Simulation summary

GeSb₂Se₄ (R-3m, rhombohedral) by PBEsol -> formation energy -0.07 eV per atom
BeIBr (Ima2) by PBE+D3(BJ) -> lowest optical phonon at the zone centre (negative if imaginary) 37.77 cm⁻¹, mean electronic relative permittivity 3.474, long-wavelength refractive index (mean over directions) 1.864